Computed values

formula	space group	theory	remark	result
MgCdZn₂S₄	R3m, #160	SevenNet-l3i5 (machine-learned potential)	-	lowest optical phonon frequency at Γ (imaginary shown as negative) 41.87 cm^-1
LaPdGe2Si	I4mm	LDA	-	E_f -0.77 eV/atom
LiRbK₂OI₂	I4mm, #107	GGA-PBEsol	doubtful	hole conductivity effective mass (directional harmonic mean) 1.577 m₀
YLuV2O8	I-4m2	HSE	-	calculated band gap 4.59 eV